Simulation summary

HSE06 gives Ga₃N₂P (No. 44) a calculated max. energy gap near E_F of 1.037 eV and a calculated energy gap between occupied and unoccupied states of 1.037 eV.

PBEsol gives Hf substituting for Zn in chalcopyrite ZnSiP2 (I-42d) (1 in 8) (remark: doubtful) a net spin magnetic moment per cell of 0.295 Bohr magnetons and a maximum site-projected spin moment of 0.098 Bohr magnetons.